First-principles data

- P42/n Hf3Ge(110) on P-43m Cu3NbS4(110): r²SCAN+rVV10 (remark: this method failed a lab check: work of separation) work of separation 2.85 J/m²
- Fdd2 Ba3P4(010) on I4/mmm Ba2ZnN2(001): r²SCAN+rVV10 work of separation 0.650 J/m², shortest distance across 2.54 Å, interface dipole 0.509 eV